DFT-r2SCAN predicts that an O atom (bonded to 2 In and 2 Zn; 3.89 Å from the defect) at interstitial H (charge -1; as H on metal; nearest metals Ga at 1.8 Å, In at 1.8 Å, Zn at 2.9 Å, In at 3.0 Å and In at 3.3 Å) in amorphous In-Ga-Zn-O (In:Ga:Zn = 3:1:2) (remark: not checked against measurements; a learned potential made the glass; usually not the lowest form at this charge; without the cell's charged background, about 0.2 eV higher per unit of positive charge; with the core hole its sign may differ) has an O 1s XPS binding energy shift (initial-state approximation) referenced to the mean of all O sites in the defect-free film of -0.28 eV and an initial-state ΔBE(O 1s) vs. the same atom without the defect of -0.03 eV.
rev-vdW-DF2 predicts that an ordered monolayer of the alkyne C14H26 (R-C≡CH → RCC* + ½ H2, R = dodecyl) on bare Mo(110) (4.77 molecules per nm², 1 per cell) has a number of gauche defects in the tails of 0 per cell, a ⟨N_bonds⟩ (molecule–surface) of 6 per molecule and an average C(molecule)–Mo(surface) bond distance of 2.22 Å.
r2SCAN-D4/SMD//B3LYP-D4 gives the aqueous-phase reaction of OH⁻ and N(CH3)4⁺ with the silicon cluster model Si(SiH3)(OH)2-SiH3 that breaks the Si–Si bond (3 extra explicit H2O, [preassociated etchant] = 1 M, associative mechanism) (remark: this method missed its lab check; the change with temperature is unreliable) a log10(k_Eyring/s⁻¹) per bond at 80 °C with 1 mol/L pre-associated etchant of 4.0.
CCSD(T)//ωB97X-D3(BJ) predicts that Cl atom loss from gaseous CoOCl to form CoO (remark: not checked against measurements; some of this molecule's thresholds have a large triples correction) has a BDE at 0 K of 4.03 eV.
DD-PBE0 on HSE06 geometries gives Cu on the Ga site in hexagonal GaN (charge 0, spin 1, about Cs symmetry, nucleus: N with 3 Ga at 1.95 to 1.96 Å and 1 Cu at 1.99 Å, 1.99 Å from the atom with the most spin, mean of 2 alike) an isotropic ¹⁴N hfcc of 15.6 MHz, a ¹⁴N anisotropic hyperfine constant b (A∥ = a + 2b) of 7.49 MHz, a CQ(¹⁴N) of 1.62 MHz and a spin density integrated over the atom's Voronoi cell of 0.326 electrons.
DFT-HSE06 predicts that Y on Zr's site in ZrSiO4 (I41/amd) (with the pure elements as reservoirs) (remark: a lower state may be missing; a hybrid suits this metal reservoir poorly; not checked against measurements) has a defect formation energy with EF halfway between the VBM and CBM of 0.34 eV, a defect charge state q (EF at midgap) of -1 e, a formation energy at the VBM for charge state +1 of 2.77 eV and a formation energy at the VBM for charge state -1 of 3.57 eV.
ωB97M-V//ωB97X-D3(BJ) gives the gas-phase reaction SiCl3(CH2CH2CH3) + cyclo[CH2SiH2CH2SiH2] → SiCl2(CH2CH2CH3)(CH2SiH2CH2SiH2Cl) (second reactant: a molecular model of a carbosilane ring of two Si; surface modeled: a low-k organosilicate) an Eckart transmission coefficient for the highest-energy transition state at 100 °C of 1, an Eckart transmission coefficient for the highest-energy transition state at 200 °C of 1, an Eckart transmission coefficient for the highest-energy transition state at 300 °C of 1 and an Eckart transmission coefficient for the highest-energy transition state at 400 °C of 1.
ωB97M-V//ωB97X-D3(BJ) gives gaseous As(CF3) (name: (trifluoromethyl)arsenic) (remark: the singlet is spin-contaminated, so the true gap is probably about twice this) a S–T gap E_singlet − E_triplet (without ZPVE) of 0.34 eV.
rev-vdW-DF2//r2SCAN+rVV10 predicts that bis(tert-butylimido)bis(dimethylamido)molybdenum adsorbed on a full inhibitor layer of bis(dimethylamino)dimethylsilane (bound by SiMe2(NMe2)2 → SiC4H12N* + C2H6N*; 1.3 per nm²), less one molecule per cell, on W (110), bare (slab cell with a surface area of 1.48 nm²) (remark: not checked against measurements) has an E_ads of the molecule (negative = bound) of -0.92 eV.
ωB97M-V//PBE0-D3(BJ) predicts that gaseous Cu(dmamp)2 (dmamp: 1-dimethylamino-2-methyl-2-propoxo) has an electronic ground-state spin multiplicity of 2.
RPBE on rescaled rev-vdW-DF2 geometries gives Ga in place of one Cu atom 3.5 Å below the Al-terminated θ-CuAl2(001) surface (remark: the same calculation in rev-vdW-DF2 missed its lab check on pure metals) a ΔE_sub (Ga from GaH3(g) − 3/2 H2(g), Cu to Cu(s)) of -0.33 eV.
optB88-vdW//rev-vdW-DF2 gives the (10-12) TaSi2 surface (P6_422, no. 181) (outer planes as cut: TaSi/Si/Si/Si at depths of 0.0/0.4/0.8/0.9 Å) (remark: not checked against measurements) a specific surface energy (at mid-range chemical potentials) of 2.52 J m-2.
rev-vdW-DF2 gives Ir(111) with adsorbed CH3F (remark: this method missed its lab check) a surface binding energy of the adsorbate, Eb (negative if bound) of -0.23 eV and a formation energy relative to CH4(g), HF(g) and H2(g) of 0.88 eV.
PBE0-D3(BJ)//ωB97X-D3(BJ) gives the gas-phase ion-pair formation e⁻ + RuCpEt(CO) → RuCpEt⁻ + CO⁺ + e⁻ (remark: not checked against measurements) a 0 K thermochemical limit for the reaction of 15.96 eV.
PBE0-D3(BJ)//ωB97X-D3(BJ) predicts that the gas-phase dissociative ionization e⁻ + CF3C≡CH → CF3⁺ + C2H + 2 e⁻ (parent molecule: 3,3,3-trifluoropropyne) has a 0 K thermochemical limit for the reaction of 14.38 eV.
HSE06 ΔSCF on r2SCAN+rVV10 geometries predicts that a Cl atom (in C3H8ClOSi; bonded to Si) of the adsorbed product of the step O-Si(nPr)Cl2* + H2O → O-Si(nPr)Cl(OH)* + HCl (earlier: Si(nPr)Cl3 binds at O-H and loses Cl as HCl) on OH-terminated α-cristobalite SiO2(101) bearing 4.9 single Si–OH groups per square nanometer (coverage = 0.61/nm2) (remark: its lab check passed, but had no case like this; the product may have lower forms) has a binding energy Eb of the chlorine 2p3/2 level with respect to the vacuum level of the surface without adsorbates (calibrated to one measured line) of 205.43 eV.
r2SCAN on HSE06 geometries gives Cu on the Al site in alpha-Al2O3 (R-3c, no. 167) (charge -1, spin 1/2, about C1 symmetry, nucleus: O with 3 Al at 1.83 to 1.94 Å and 1 Cu at 1.92 Å, 1.92 Å from the atom with the most spin, mean of 2 alike) a ¹⁷O NQCC of 2.35 MHz and a spin density integrated over the atom's Voronoi cell of 0.086 electrons.
PBE0-D3(BJ)//ωB97X-D3(BJ) gives the gas-phase dissociative ionization e⁻ + ZrCl3(OPh) → ZrCl2(OPh) + Cl⁺ + 2 e⁻ (remark: not checked against measurements) a 0 K thermochemical limit for the reaction of 17.92 eV.
HSE06 (relaxed in HSE06) predicts that hydrogen interstitial defect in amorphous In-Ga-Zn oxide of metal composition In:Ga:Zn = 1:3:6 (remark: a learned potential made the glass; not checked against measurements; the RPA puts such levels lower in energy) has a std. dev. among sites of the +1/-1 transition energy level (only hydride sites kept for q = -1) of 0.19 eV.
rev-vdW-DF2 gives the elementary step cyclo[CH(SiI2)CHCHCHCH]* ⟶ cyclo[CH(SiI)CHCHCHCH]* + I* on the Ru/Si-terminated (110) facet of RuSi in the CsCl structure a TS Si···I distance (bond cleavage) of 2.87 Å, an imaginary frequency of the transition state (magnitude, rigid slab) of 26 cm⁻¹, a net QTAIM charge on the adsorbate in the transition state of -0.24 e and a ZPE correction to Ea,fwd of -0.01 eV.
rev-vdW-DF2 gives the reaction NiCp(NO)(g) + 4 Al(CH3)3(g) → NiAl3(s) + AlCp(g) + HCN(g) + CO(g) + 5/2 H2(g) + 10 CH3(g) (remark: this method missed its lab check, putting depositions too far uphill) a ΔE_elec of reaction of 18.39 eV, a free energy of reaction, ΔGr, at 200 °C and a partial pressure of 1 bar for each gas of 10.62 eV, a free energy of reaction, ΔGr, at 300 °C and a partial pressure of 1 bar for each gas of 9.29 eV and a free energy of reaction, ΔGr, at 400 °C and a partial pressure of 1 bar for each gas of 7.97 eV.
LAK on r2SCAN geometries gives a Ga atom (bonded to 4 O and 1 H; to 4 O without the defect; 1.80 Å from the defect) at interstitial H (charge -1; as H on metal; nearest metals Zn at 1.7 Å, Ga at 1.8 Å, Zn at 2.7 Å, Ga at 2.9 Å and Zn at 3.0 Å) in glassy InGaZnO4 (remark: such values missed their lab check; a learned potential made the glass; usually not the lowest form at this charge) a ⁷¹Ga quadrupole coupling constant (C_Q) of 20.3 MHz.
ωB97M-V//PBE0-D3(BJ) gives the gas-phase reaction [TaF5]2 → 2 TaF5 (remark: not checked against measurements) an enthalpy change of dissociation at 298 K of 109.3 kJ mol⁻¹, a Gibbs free energy change of the reaction at 298 K and 1 bar of 57 kJ mol⁻¹, a Gibbs free energy change of the reaction at 500 K and 1 bar of 19 kJ mol⁻¹ and a Gibbs free energy change of the reaction at 700 K and 1 bar of -17 kJ mol⁻¹.
HSE06 (relaxed in HSE06) gives oxygen vacancy in amorphous In–Ga–Zn–O (In:Ga:Zn = 1:4:1) (remark: a learned potential made the glass; not checked against measurements) a spread (σ) between samples of the long-range migration energy barrier from the most stable site, charge +2 of 0.35 eV.